First-principles data

Formula & Space group & Case & Theory & Remark & Result & experimental value \\
\hline
orthorhombic Sc$_{2}$Se$_{3}$ & Pnma, No. 62 & (010) face, t$_{film}$ = 3.8 Å & HSE & - & ionization energy 6.8 eV & - \\
tetragonal GaIn$_{3}$Te$_{4}$ & I422, No. 97 & - & LDA & doubtful: it includes the strain energy of another functional's geometry & formation energy -0.2 eV per atom & - \\
ZrO2 & Pca21 & (100) surface, 13.1 Å film & HSE06@PBE & doubtful: the cells may differ in a second way, such as a distortion that only some of them made, so their differences needn't come from the stated change & electron affinity 3.0 eV & ZrO2 (phase not stated): electron affinity = 2.07 eV \\
SnHf2SiO8 & Pmmm & Bi substituting for Hf (site 2 of 2), 1 in 6 & GGA-PBE & - & lattice constant a 3.132 Å; lattice constant b 6.688 Å; lattice constant c 6.801 Å; mean distance from the doped site to its 6 nearest neighbours 2.249 Å; change in volume per atom 2.150 % & - \\
rock-salt SnTe & - & (001) face, t$_{film}$ = 19.2 Å & GGA-PBE & - & surface energy 0.1 J/m² & - \\
orthorhombic Y$_{2}$O$_{3}$ & Pbcn, No. 60 & - & HSE06@PBE & - & computed band gap 6.2 eV & Y2O3 (Ia-3): band gap = 5.6 eV (approximate) \\
Li16TaNbP8O & R3 & neutral Li vacancy (site 3 of 8), 27-atom cell, from the pure elements & GGA-PBE & doubtful: it includes the strain energy of another functional's geometry & formation energy 2.2 eV & - \\
hexagonal CoHfB & P$\bar{6}$2m, No. 189 & - & r²SCAN & - & computed band gap 0.0 eV & - \\
fluorite-type LuH$_{2}$ & - & (111) face, t$_{film}$ = 14.5 Å & r2SCAN+D3(BJ) & - & work function 2.9 eV & - \\
PtPdSi2 & P21/m & Ge substituting for Si (site 1 of 2), under -3% of biaxial strain in the (010) plane (on the ordered crystal's own axes), 1 in 16 & r2SCAN+D3(BJ)-ATM & - & substitution energy 0.4 eV & - \\
trigonal SrGeTeS$_{6}$ & P312, No. 149 & (11$\bar{2}$0) face, t$_{film}$ = 12.7 Å & SevenNet-0 (machine-learned potential) & doubtful: the cells may differ in a second way, such as a distortion that only some of them made, so their differences needn't come from the stated change & surface energy -0.4 J/m² & - \\
monoclinic PtNi$_{3}$Si$_{4}$ & Pm, No. 6 & neutral interstitial carbon (C$_{i}$), 32-site supercell, all Δμ = 0 relative to the elemental phases & GGA-PBEsol & - & formation energy 2.9 eV & - \\
monoclinic AlGa$_{4}$AsP$_{2}$Sb$_{2}$ & Cm, No. 8 & - & revPBE+D3(BJ) & doubtful: it includes the strain energy of another functional's geometry & energy of mixing from Ga4AlAs3Sb2 and Ga4AlP3Sb2 in the Cm structure 4.152 meV/atom & - \\
ZnMgO$_{2}$ & - & (11$\bar{2}$0) surface slab, ~8 Å thick ({110} of the parent cubic lattice), outermost Mg replaced by Sn & r2SCAN+rVV10 & - & electron affinity 3.4 eV & - \\
B$_{2}$NP & - & (11$\bar{2}$0) surface slab, thickness ≈ 7 Å, indices referred to the ordered cell, Sb substituted for the outermost P & HSE06@PBE & - & computed band gap 1.2 eV & - \\
hexagonal WTiN$_{2}$ & P$\bar{6}$m2, No. 187 & (11$\bar{2}$0) face, t$_{film}$ = 7.1 Å & GGA-PBE & doubtful: it includes the strain energy of another functional's geometry & surface energy 2.9 J/m² & - \\
SiSn & Imm2 & (100) surface, 8.4 Å film, hydrogen-capped & PET-OMat-S (machine-learned potential) & - & surface energy relative to the bulk and H2 molecules 0.123 J/m² & - \\
CaPbHfTiO6 & I-4 & - & GGA-PBE & - & density 7.396 g/cm³; mean distance to the nearest neighbour 2.108 Å; lattice constant a 5.610 Å; lattice constant c 8.126 Å; mean distance from Ti to its 6 nearest neighbours 1.984 Å; mean distance from Hf to its 6 nearest neighbours 2.082 Å & - \\
cubic Li$_{3}$Na$_{5}$O$_{4}$ & P$\bar{4}$3m, No. 215 & - & PBE0@PBE & - & computed band gap 5.0 eV & - \\
Pt4SSe7 & Pm & sheet, 2 layers & r2SCAN+D3(BJ) & doubtful & ionization energy 5.5 eV & - \\
cubic Mn & P4$_{1}$32, No. 213 & (001) face, t$_{film}$ = 7.4 Å & GGA-PBE & doubtful & density of states within about 0.2 eV of the Fermi level 1.551 states/eV per atom & - \\
Al3In & I4/mmm & neutral In-on-Al antisite (site 1 of 2), 36-atom cell, In-rich & GGA-PBEsol & doubtful: it includes the strain energy of another functional's geometry & formation energy 0.2 eV & - \\
LiCl & - & (110) film, about 7 Å thick, with Ag for the outermost Li & GGA-PBEsol & - & electron affinity 4.1 eV & - \\
trigonal WTiC & P3m1, No. 156 & neutral missing titanium atom (VTi), supercell of 27 atoms & GGA-PBE & - & mean outward shift of the defect site's first shell of neighbours 0.070 Å; largest shift of a host atom 0.075 Å & - \\